{"compound": "CdSnAsP", "space_group": "I212121", "method": "G0W0 with spin-orbit coupling", "calculated band gap [eV]": 0.6}
{"compound": "AgAlS₄Sn", "space_group": "I4̄", "method": "r²SCANh", "calculated band gap [eV]": 2.8}
{"compound": "Co₁₀Ge₃O₁₆", "space_group": "R3̄m", "method": "HSE06 hybrid DFT", "calculated band gap [eV]": 3.4}
{"compound": "Ba₂O₆OsSr", "space_group": "P1̄", "method": "r2SCAN meta-GGA", "remark": "without spin-orbit coupling", "calculated band gap [eV]": 0.0}
{"compound": "AgCdGaTe₃", "space_group": "I4̄2d", "method": "HSE06 hybrid DFT", "calculated band gap [eV]": 1.1}
{"compound": "perovskite O₃RhTb", "method": "HSE06 hybrid DFT", "remark": "4f levels left out", "calculated band gap [eV]": 2.6}
{"compound": "La₇Nb₂₄O₇₂Tm", "space_group": "Cm", "method": "HSE06 hybrid DFT", "remark": "4f levels left out", "calculated band gap [eV]": 3.3}
{"compound": "Co₄Ga₃Pb", "space_group": "R3̄m", "method": "r2SCAN meta-GGA", "calculated band gap [eV]": 0.0}
{"compound": "Mo2AlC MAX phase", "space_group": "P63/mmc", "method": "HSE06 hybrid DFT", "calculated band gap [eV]": 0.0}
{"compound": "Cu₄LuO₃₂Rh₃S₈", "space_group": "C2/m", "method": "HSE06 hybrid DFT", "calculated band gap [eV]": 1.9}
{"compound": "Na2Sn(SeO4)2", "space_group": "R-3m", "method": "r2SCAN meta-GGA", "calculated band gap [eV]": 3.1}
{"compound": "GeIn₂Li₂Se₆", "space_group": "Cc", "method": "HSE06 hybrid DFT", "calculated band gap [eV]": 2.2, "experiment": "band gap = 2.3 eV"}
{"compound": "Si4Se3S", "space_group": "Pmn21", "method": "HSE06 hybrid DFT", "calculated band gap [eV]": 0.6}
{"compound": "CrN₃Sr₃", "space_group": "P6₃/m", "method": "HSE06 hybrid DFT", "calculated band gap [eV]": 0.0}
{"compound": "CdMgS₄Zn₂", "space_group": "I4̄2m", "method": "HSE06 hybrid DFT", "calculated band gap [eV]": 3.2}
{"compound": "BrN₃Rb₂", "space_group": "P4/mbm", "method": "HSE06 hybrid DFT", "calculated band gap [eV]": 5.2}
{"compound": "AgAuSe", "space_group": "Cmcm", "method": "r²SCANh", "calculated band gap [eV]": 1.2}
{"compound": "NaSmTe₂", "space_group": "R3̄m", "method": "r²SCAN+rVV10", "remark": "4f levels left out", "calculated band gap [eV]": 1.4}
{"compound": "ordered CdTe₀.₅Se₀.₅", "space_group": "I4̄2d", "method": "HSE06 hybrid DFT", "calculated band gap [eV]": 1.5}
{"compound": "zinc germanate (Zn₂GeO₄)", "space_group": "P4₁22", "method": "HSE06 hybrid DFT", "calculated band gap [eV]": 3.7, "experiment": "Zn2GeO4 (R-3): band gap = 4.68 eV"}
{"compound": "Er2HgS4", "space_group": "Fd-3m", "method": "HSE06 hybrid DFT", "remark": "4f levels left out", "calculated band gap [eV]": 1.2}
{"compound": "GaInTe₄Zn", "space_group": "I4̄", "method": "HSE06 hybrid DFT", "calculated band gap [eV]": 1.8}
{"compound": "double perovskite La₂MgO₆Sn", "method": "an optimally tuned hybrid with spin-orbit coupling", "calculated band gap [eV]": 6.4}
{"compound": "BiIrSe", "space_group": "P2₁3", "method": "HSE06+D3", "calculated band gap [eV]": 1.4}